a-SiO2 slab with 4.1 surface OH per nm², reaction O-H* + MoCl5 → O-MoCl4* + HCl at a full inhibitor layer of (dimethylamino)dimethyl(3,3,3-trifluoropropyl)silane (bound by SiMe2(C2H4CF3)(NMe2) + H* → SiC5H10F3* + C2H7N; 2.1 per nm²), 1.45 nm² slab cell, gas phase at 10 Pa; transition-state theory on r²SCAN+rVV10 (remark: not checked against measurements; an unconfirmed saddle; one patch of a glass that a learned potential made; the slab has a lower form; with estimated vibrations); Arrhenius activation energy of the reaction from the adsorbed state (400 °C) 1.03 eV; log10 of the prefactor of the reaction from the adsorbed state in s⁻¹ (400 °C) 12.2; log10 of the rate constant of the reaction from the adsorbed state in s⁻¹ (400 °C) 4.5; log10 of the reverse rate constant in s⁻¹ (400 °C) 11.2; log10 of the reaction probability per collision (400 °C) -8.4
a-HfO2 slab with 6.7 surface OH per nm², reaction O-H* + Hf(OiPr)4 → O-Hf(OiPr)3* + iPrOH (Hf(OiPr)4 = tetraisopropoxohafnium) at a full inhibitor layer of (dimethylamino)trimethylsilane (bound by SiMe3(NMe2) + H* → SiC3H9* + C2H7N; 2.5 per nm²), less one molecule per cell,, 1.19 nm² slab cell, gas phase at 10 Pa; transition-state theory on HSE06-D3(BJ)//r²SCAN+rVV10 (remark: not checked against measurements; one patch of a glass that a learned potential made; with estimated vibrations); log10 of the rate constant of the reaction from the adsorbed state in s⁻¹ (250 °C) 8.4